Simulation summary

Q: What does DFT (r2SCAN) give for Mn₃SiTi₂ (space group P6₃/mmc)?
A: The volume is 13 Å³ per atom.